Simulation summary

Within r2SCAN, Li3AuCl4 [R3m] is found to have a mean electron effective mass of 0.73 m_e.

K3RbBeP2 [R3m] was studied in r2SCAN, where its lowest optical phonon at the zone centre (negative if imaginary) equals 53.42 cm⁻¹, its mean electronic relative permittivity equals 4.007 and its long-wavelength refractive index (mean over directions) equals 2.002.

Mg2Zn3S2Se3 [R3m] was studied in HSE06, where its calculated band gap equals 2.76 eV.

InHSe [P-1] was studied in r2SCAN+D3(BJ), where its volume equals 24.6 Å³/atom.

Within PBEsol, ordered ZrTa1.5Nb1.5O6 [P1] is found to have a volume of 13.8 Å³/atom.

Within HSE06, TaV2Si6 [C222] is found to have a formation energy of -0.51 eV/atom.

β-tellurium trioxide (at 4 GPa) was studied in r2SCAN, where its change in volume equals -3.423 %.

Within LDA, VTe2 (vanadium ditelluride) [P-6m2] (+2% biaxial strain in the (0001) plane) is found to have a calculated band gap of 0.00 eV.